Calculations on a sheet of Nb2STe2Se with WC (remark: doubtful: it includes the strain energy of another functional's geometry) yield an energy of mixing from Nb2SSe3 and Nb2STe3 as such sheets of -11.99 meV/atom.